rev-vdW-DF2 in Quantum ESPRESSO on VASP's geometries run on bilayer of GaSe-type Ga2SSe (S-Ga-Ga-Se from the bottom) midway between AbbA BccB and AbbA CaaC stacking, sites lettered from the bottom, anions in capitals (remark: not checked against measurements; sensitive to the choice of valence shells) finished: ΔE vs. AbbA BccB stacking = 14.36 meV per unit cell
r2SCAN+rVV10 run on bilayer of GaSe-type Ga2SeTe (Se-Ga-Ga-Te from the bottom) midway between AbbA BccB and AbbA CaaC stacking, sites lettered from the bottom, anions in capitals (remark: not checked against measurements) finished: ΔE vs. AbbA BccB stacking = 17.96 meV per unit cell, vertical distance between the nearest atomic planes of adjacent layers = 3.548 Å, Δφ (electrostatic potential in vacuum, above minus below) = 688.2 mV
LDA run on parallel bilayer of GaSe-type GaTe in AbbA AbbA stacking, sites lettered from the bottom, anions in capitals (remark: not checked against measurements) finished: ΔE vs. AbbA BccB stacking = 80.95 meV per unit cell, vertical distance between the nearest atomic planes of adjacent layers = 4.182 Å
HSE06-D3(BJ) on r2SCAN+rVV10 geometries run on R-type GaSe bilayer shifted halfway from AbbA BccB to AbbA CaaC stacking, at -4% biaxial strain, sites lettered from the bottom, anions in capitals (remark: not checked against measurements; sensitive to the layer spacing, which this method didn't relax) finished: ΔE vs. AbbA BccB stacking = 17.46 meV per unit cell